| formula | space group | system | method | DOS within ~0.4 eV of EF [states/eV per atom] |
|---|---|---|---|---|
| rhombohedral Sc4Pd2AgGa | R-3m, rhombohedral | neutral point defect V_Ag, 32-atom supercell | SG4 | 0.782 |